PBEsol gives the (10-10) surface plane of La6GaSn2 (space group P-62m) (film thickness 21.2 Å) a N(E) within ~0.2 eV of E_F of 1.218 states/eV per atom.